Calculated properties

Cl adsorbed on the Al/Ni-terminated NiAl(110) surface with 22.4 preadsorbed Ni atoms per nm², periodic surface cell of 0.94 square nanometres / rev-vdW-DF2 (remark: this method missed its lab check on clean surfaces; the surface itself rearranges; the layer rearranges into a lower form than its reference) / surface binding energy of the adsorbate, Eb (negative if bound) -3.76 eV / ΔΔE_ads vs. clean surface (positive = weaker binding) -0.44 eV
Pt(MeCp)Me3 adsorbed on fluorinated rutile TiO2(110), with 5.2 terminal F and 5.2 bridging F per nm², associative (non-dissociative) adsorption at 0.87 nm⁻² / rev-vdW-DF2//r2SCAN+rVV10 (remark: not checked against measurements; its spin isn't that in which it was relaxed; the gap nearly closes, so it's sensitive to the cell and method; depends on the slab's thickness; the surface is metastable, as it has a lower form) / adsorption energy, negative when adsorption is favourable -0.86 eV
SiCl4 adsorbed on Si-terminated tetragonal MoSi2(112) precovered with 8.1 Cl per nm², 1.24 nm² cell / optB88-vdW//rev-vdW-DF2 (remark: the same calculation in rev-vdW-DF2 missed its lab check on clean surfaces; the surface itself rearranges; the layer has a lower arrangement that the search missed; may include a further rebuilding of the surface) / surface binding energy of the adsorbate, Eb (negative if bound) -0.51 eV / ΔΔE_ads vs. clean surface (positive = weaker binding) 0.01 eV
SF₆ adsorbed on θ-TaN(0001) terminated by a complete layer of NH at the sites of the next N, associative (non-dissociative) adsorption at 1.12 nm⁻² / rev-vdW-DF2 (remark: not checked against measurements; an idealized termination; at best metastable, as a reacted form is lower in r2SCAN+rVV10) / adsorption energy, negative when adsorption is favourable -0.32 eV
single I atom adsorbed on Ru(0001) with 1.3 preadsorbed hexafluoroacetylacetonate ligands per nm², 1.59 nm² cell, hfac: hexafluoroacetylacetonate / r2SCAN+rVV10//rev-vdW-DF2 (remark: the same calculation in rev-vdW-DF2 missed its lab check on clean surfaces) / surface binding energy of the adsorbate, Eb (negative if bound) -3.93 eV
CH3CH(CH3)OH adsorbed on Si/Ti-terminated Ti5Si3(0001) / optB88-vdW//rev-vdW-DF2 (remark: the same calculation in rev-vdW-DF2 missed its lab check; the program warned about an electronic state) / surface binding energy of the adsorbate, Eb (negative if bound) -1.27 eV / formation energy taking CH₄(g), H₂O(g) and H₂(g) as reference states 0.85 eV
NH₂ adsorbed on a bare InAs(110) slab, associative (non-dissociative) adsorption at 0.64 nm⁻² / RPBE-D3//r2SCAN+rVV10 (remark: the same calculation in r2SCAN+rVV10 missed its lab check) / adsorption energy, negative when adsorption is favourable -1.40 eV
pyridine adsorbed on β-Si3N4(0001) with 6.0 Si-H and 6.0 NH per nm², associative (non-dissociative) adsorption at 0.67 nm⁻² / HSE06-D3//r2SCAN+rVV10 (remark: not checked against measurements) / adsorption energy, negative when adsorption is favourable -0.58 eV
CoCp(CO)2 adsorbed on amorphous HfO2 with 6.7 F per nm², associative (non-dissociative) adsorption at 0.84 nm⁻² / HSE06-D3//r2SCAN+rVV10 (remark: not checked against measurements; one small patch, and a learned potential made the glass; the surface is metastable, as it has a lower form) / adsorption energy, negative when adsorption is favourable -1.29 eV
H₂O on Cl-precovered Mo(110) (5.3 Cl/nm²), periodic surface cell of 1.12 square nanometres / optB88-vdW//rev-vdW-DF2 (remark: the same calculation in rev-vdW-DF2 missed its lab check on clean surfaces) / surface binding energy of the adsorbate, Eb (negative if bound) -0.65 eV / ΔΔE_ads vs. clean surface (positive = weaker binding) 0.04 eV
NF₃ on freestanding 1L-WSe₂, associative (non-dissociative) adsorption at 0.66 nm⁻² / ωB97M-V//r2SCAN+rVV10 (remark: not checked against measurements) / adsorption energy, negative when adsorption is favourable -0.19 eV
Ni(111) with adsorbed AlCl₃ / rev-vdW-DF2 (remark: this method missed its lab check; some starts fell apart, so it may be short-lived) / surface binding energy of the adsorbate, Eb (negative if bound) -1.83 eV / formation energy with Al(s), HCl(g) and H₂(g) as reference states -4.83 eV
adsorbed OH on the clean (001) face of tetragonal W₂N (isostructural with β-Mo₂N), associative (non-dissociative) adsorption at 0.68 nm⁻² / rev-vdW-DF2 (remark: the same calculation in r2SCAN+rVV10 missed its lab check; the clean slab may have lower forms; the surface is metastable, as it has a lower form; a bond of the surface opens) / adsorption energy, negative when adsorption is favourable -4.29 eV
trifluoroacetylacetone (enol) adsorbed on Si(111), with one H on each top Si atom, associative (non-dissociative) adsorption at 0.87 nm⁻² / RPBE-D3//r2SCAN+rVV10 (remark: not checked against measurements; at best metastable, as a reacted form is lower in r2SCAN+rVV10) / adsorption energy, negative when adsorption is favourable -0.34 eV
EtOH adsorbed on hydroxylated α-Al2O3(0001), with 5.1 terminal OH and 5.1 bridging OH per nm², associative (non-dissociative) adsorption at 0.73 nm⁻² / HSE06-D3//r2SCAN+rVV10 (remark: not checked against measurements; a bond of the surface opens) / adsorption energy, negative when adsorption is favourable -1.12 eV
CH3 adsorbed on Si-terminated IrSi(011) (axes b < a < c) precovered with 4.4 PF3 per nm², periodic surface cell of 1.57 square nanometres / optB88-vdW//rev-vdW-DF2 (remark: the same calculation in rev-vdW-DF2 missed its lab check on clean surfaces) / surface binding energy of the adsorbate, Eb (negative if bound) -2.44 eV / ΔΔE_ads vs. clean surface (positive = weaker binding) 0.22 eV
Si₂Cl₆ on GaN(0001) with 75% of top Ga sites capped by NH₂ and 25% by NH₃, associative (non-dissociative) adsorption at 0.95 nm⁻² / ωB97M-V//r2SCAN+rVV10 (remark: not checked against measurements; the slab has an unscreened polarization field; at best metastable, as a reacted form is lower in r2SCAN+rVV10) / adsorption energy, negative when adsorption is favourable -0.59 eV
EtSH adsorbed on Ge(110), with one H on each top Ge atom, associative (non-dissociative) adsorption at 0.74 nm⁻² / HSE06-D3//r2SCAN+rVV10 (remark: not checked against measurements) / adsorption energy, negative when adsorption is favourable -0.35 eV
Ru(acac)3 adsorbed on Al-terminated RuAl(100) precovered with 4.3 C2H5 per nm², 1.61 nm² cell, acac: acetylacetonate / optB88-vdW//rev-vdW-DF2 (remark: the same calculation in rev-vdW-DF2 missed its lab check on clean surfaces) / surface binding energy of the adsorbate, Eb (negative if bound) -1.30 eV / ΔΔE_ads vs. clean surface (positive = weaker binding) 2.56 eV
Hf(NMe2)4 adsorbed on bare rutile GeO2(110), associative (non-dissociative) adsorption at 0.93 nm⁻² / r2SCAN+rVV10 (remark: not checked against measurements; depends on the slab's thickness; at best metastable, as a reacted form is lower in r2SCAN+rVV10) / adsorption energy, negative when adsorption is favourable -2.50 eV
SiH₂Cl₂ adsorbed on Ni-terminated δ-Ni₂Si(100) (axes b < a < c) precovered with 13.4 Si per nm², periodic surface cell of 1.05 square nanometres / rev-vdW-DF2 (remark: this method missed its lab check on clean surfaces) / surface binding energy of the adsorbate, Eb (negative if bound) -0.43 eV
O₂ adsorbed on a (211) rhodium surface already carrying 1.7 ethylcyclopentadienyl ligands per square nanometer, periodic surface cell of 1.78 square nanometres / optB88-vdW//rev-vdW-DF2 (remark: the same calculation in rev-vdW-DF2 missed its lab check on clean surfaces; it may split as it lands) / surface binding energy of the adsorbate, Eb (negative if bound) -2.39 eV
SiH(CH3)3 adsorbed on Ir(111) precovered with 2.5 Me-amd per nm², 1.61 nm² cell, Me-amd: N,N'-dimethylacetamidinate / optB88-vdW//rev-vdW-DF2 (remark: the same calculation in rev-vdW-DF2 missed its lab check on clean surfaces) / surface binding energy of the adsorbate, Eb (negative if bound) -0.78 eV
RhCl₃ adsorbate on RhSi(011) in the MnP structure type (axis setting b < a < c), Si-terminated and precovered with 15.2 H atoms per nm², periodic surface cell of 1.58 square nanometres / optB88-vdW//rev-vdW-DF2 (remark: the same calculation in rev-vdW-DF2 missed its lab check on clean surfaces; an adsorbed state may be short-lived) / surface binding energy of the adsorbate, Eb (negative if bound) -3.53 eV
Cl/NiSi(111) (Ni/Si termination, H precoverage 2.6 nm⁻²), periodic surface cell of 1.16 square nanometres / r2SCAN+rVV10//rev-vdW-DF2 (remark: the same calculation in rev-vdW-DF2 missed its lab check on clean surfaces; the layer rearranges into a higher form than its reference, and a lower one may exist) / surface binding energy of the adsorbate, Eb (negative if bound) -3.58 eV / ΔΔE_ads vs. clean surface (positive = weaker binding) 0.40 eV
NH₂ on the clean TiO₂-terminated tetragonal SrTiO₃(001) surface, associative (non-dissociative) adsorption at 0.83 nm⁻² / RPBE-D3//r2SCAN+rVV10 (remark: not checked against measurements; the real surface's reconstruction is left out) / adsorption energy, negative when adsorption is favourable -1.08 eV
OH adsorbed on fluorinated bixbyite In2O3(111), with 10.1 F per nm², coverage 0.56 per nm², intact / ωB97M-V//r2SCAN+rVV10 (remark: not checked against measurements; one of several forms of this termination; a bond of the surface opens) / adsorption energy, negative when adsorption is favourable -1.14 eV
HfCp(NMe2)3 adsorbed on hydroxylated monoclinic ZrO2(-111), with 4.5 bridging OH per nm², associative (non-dissociative) adsorption at 0.75 nm⁻² / ωB97M-V//r2SCAN+rVV10 (remark: not checked against measurements; partly dissociated, with a bond stretched by over 18%; at best metastable, as a reacted form is lower in r2SCAN+rVV10; a bond of the surface opens) / adsorption energy, negative when adsorption is favourable -2.02 eV
SiH₂Cl₂ on Si-terminated NiSi₂(111) with 5.2 preadsorbed CH₂CHCH₂ per nm², periodic surface cell of 1.15 square nanometres / rev-vdW-DF2 (remark: this method missed its lab check on clean surfaces; the surface itself rearranges; the layer has a lower arrangement that the search missed; the search may have missed a lower arrangement of the layer) / surface binding energy of the adsorbate, Eb (negative if bound) -0.38 eV / ΔΔE_ads vs. clean surface (positive = weaker binding) -0.02 eV
HfBr₄(ads) on HfN(100) with Hf/N termination / rev-vdW-DF2 (remark: this method missed its lab check) / surface binding energy of the adsorbate, Eb (negative if bound) -4.48 eV / formation energy with Hf(s), HBr(g) and H₂(g) as reference states -10.00 eV
ZrCl₄ on Al-terminated ZrAl₃(110) with the ZrAl₃-type (D0₂₃) structure / rev-vdW-DF2 (remark: this method missed its lab check) / surface binding energy of the adsorbate, Eb (negative if bound) -2.44 eV / formation energy with Zr(s), HCl(g) and H₂(g) as reference states -7.95 eV